DFT results

Y6PtTe3S2 (space group C2/m), Br substituting for S, 1 in 8 | BEEF-vdW | density of states within about 0.4 eV of the Fermi energy 0.471 states/eV per atom
Ta2Sn2S7Se (space group #156), neutral S-on-Sn antisite defect (site 2 of 2), cell size N_atoms = 48 | r2SCAN+D3(BJ) | density of states within about 0.4 eV of the Fermi energy 0.296 states/eV per atom
Pd6Ag2Cu3 (space group R-3m), Pt substituting for Pd (next to 6 Cu and 6 Pd), 5.56% Pt | DFT (PBEsol) | density of states within about 0.4 eV of the Fermi energy 0.767 states/eV per atom
Ba2SrAg3O6 (space group C2/m) | DFT (PBEsol) (remark: doubtful: it relaxed to a cell whose proportions differ from the given one's by over 8%) | density of states within about 0.4 eV of the Fermi energy 0.193 states/eV per atom | Voigt–Reuss–Hill shear modulus 50.93 GPa | Young's modulus (Voigt–Reuss–Hill average) 130.4 GPa | max. Γ phonon freq. (computed cell) 511.8 1/cm | ΔE_mix vs. P4/mmm SrAgO2 and P4/mmm BaAgO2 4.857 meV atom⁻¹ | ν_H 0.280
Zr5Pb3O (space group #193), Cl on the O site, 1 in every 4 substituted | DFT-LDA | density of states within about 0.4 eV of the Fermi energy 0.554 states/eV per atom
Sr2Pt4PdGa3 (space group P-4m2), neutral Pt vacancy (site 3 of 3), 30-atom cell | DFT (PBEsol) | density of states within about 0.4 eV of the Fermi energy 0.410 states/eV per atom
HfCo8 (space group #139), Ir on the Co site (next to 10 Co and 2 Hf), 1 in every 24 substituted | DFT (r2SCAN) | density of states within about 0.4 eV of the Fermi energy 0.815 states/eV per atom | near-E_F spin polarization -66.96 % | total spin moment m_s of the cell 37.28 Bohr magnetons | largest atomic spin magnetic moment 1.862 Bohr magnetons
Mo8P5 (space group #6), Sb on the P site (site 3 of 5), 1 in every 10 substituted | r2SCAN+SOC | density of states within about 0.4 eV of the Fermi energy 0.590 states/eV per atom
Mg2Ir5B2Ge (space group #127), Ga on the B site, 1 in every 8 substituted | DFT (r2SCAN) | density of states within about 0.4 eV of the Fermi energy 0.168 states/eV per atom
γ-TiAl (space group P4/mmm), Rh substituting for Ti, 6.25% Rh | hybrid DFT (HSE06) | density of states within about 0.4 eV of the Fermi energy 0.564 states/eV per atom
Ba3Sr3Ca8 (space group #2) | DFT (r2SCAN) | density of states within about 0.4 eV of the Fermi energy 1.262 states/eV per atom
Ta2V2C3 (space group #2) | vdW-DF3-opt1 | density of states within about 0.4 eV of the Fermi energy 0.495 states/eV per atom
Ti3SiGe2 (space group P63/mmc), neutral Si vacancy, 36-atom cell | HISS | density of states within about 0.4 eV of the Fermi energy 0.289 states/eV per atom
YAu4Zn3 (space group #166), Zr on the Y site, 1 in every 4 substituted | DFT (PBEsol) | density of states within about 0.4 eV of the Fermi energy 0.374 states/eV per atom
LiRuO3 (space group Pnma) | HISS | density of states within about 0.4 eV of the Fermi energy 0.223 states/eV per atom
FeCo3Pt4 (space group I4/mmm), neutral Co-on-Fe antisite, 32-atom cell | DFT (PBEsol) | density of states within about 0.4 eV of the Fermi energy 1.087 states/eV per atom | near-E_F spin polarization -51.17 % | total spin moment m_s of the cell 39.26 Bohr magnetons | largest atomic spin magnetic moment 3.016 Bohr magnetons
NbPd5Ag2 (space group #139), Pt on the Pd site (next to 4 Ag, 2 Nb and 6 Pd), 1 in every 20 substituted | hybrid DFT (HSE06) | density of states within about 0.4 eV of the Fermi energy 0.336 states/eV per atom
WTiMo2Se8 (space group Imm2), neutral Mo-on-Se antisite (site 4 of 4), 24-atom cell | SG4 | density of states within about 0.4 eV of the Fermi energy 0.209 states/eV per atom
BaZnBiSb (space group #12), neutral Sb-on-Bi antisite defect, cell size N_atoms = 32 | hybrid DFT (HSE06) | density of states within about 0.4 eV of the Fermi energy 0.162 states/eV per atom
Co2BiO6 (space group #162), neutral Co interstitial, cell size N_atoms = 27 | DFT (PBEsol) | density of states within about 0.4 eV of the Fermi energy 0.600 states/eV per atom | near-E_F spin polarization -19.75 % | total spin moment m_s of the cell 2.071 Bohr magnetons | largest atomic spin magnetic moment 0.235 Bohr magnetons
In4Ga2P3Sb3 (space group P1) | hybrid DFT (HSE06) | density of states within about 0.4 eV of the Fermi energy 0.032 states/eV per atom
Ti4IrCo (space group P4/mmm), W substituting for Ti (next to 4 Co, 1 Ir and 9 Ti), 1 in 16 | DFT (r2SCAN) | density of states within about 0.4 eV of the Fermi energy 0.601 states/eV per atom | near-E_F spin polarization 11.62 % | total spin moment m_s of the cell 2.478 Bohr magnetons | largest atomic spin magnetic moment 1.303 Bohr magnetons
TiNbSi2As2 (space group #99), Mn on the Ti site, 1 in every 4 substituted | DFT (r2SCAN) | density of states within about 0.4 eV of the Fermi energy 0.306 states/eV per atom | near-E_F spin polarization 5.96 % | total spin moment m_s of the cell 2.23 Bohr magnetons | largest atomic spin magnetic moment 2.907 Bohr magnetons
L12 Pt3Ag, Y on the Ag site, 12.5% Y doping | hybrid DFT (HSE06) | density of states within about 0.4 eV of the Fermi energy 0.665 states/eV per atom
CaLa2InO (space group #10) | hybrid DFT (HSE06) | density of states within about 0.4 eV of the Fermi energy 0.418 states/eV per atom
LaLu5IrTe2 (space group Amm2) | optPBE-vdW | density of states within about 0.4 eV of the Fermi energy 0.831 states/eV per atom
Ta2Nb4As3P3 (space group #8), neutral P-on-As antisite defect (next to 2 Nb and 4 Ta), cell size N_atoms = 36 | r2SCAN+SOC | density of states within about 0.4 eV of the Fermi energy 0.225 states/eV per atom
BaMoO3 (space group #194) | optPBE-vdW | density of states within about 0.4 eV of the Fermi energy 0.376 states/eV per atom
MgHfZrPd (space group #99), Sc on the Hf site, 1 in every 8 substituted | r2SCAN+SOC | density of states within about 0.4 eV of the Fermi energy 0.558 states/eV per atom
Zr3Ti4N7 (space group #166) | optB88-vdW | density of states within about 0.4 eV of the Fermi energy 0.395 states/eV per atom
TiCr2 (space group Fd-3m) | DFT-LDA | density of states within about 0.4 eV of the Fermi energy 0.655 states/eV per atom
MgHfFe4 (space group #216), Sc on the Hf site, 1 in every 4 substituted | DFT (PBEsol) | density of states within about 0.4 eV of the Fermi energy 0.893 states/eV per atom | near-E_F spin polarization -0.25 % | total spin moment m_s of the cell 22.31 Bohr magnetons | largest atomic spin magnetic moment 1.548 Bohr magnetons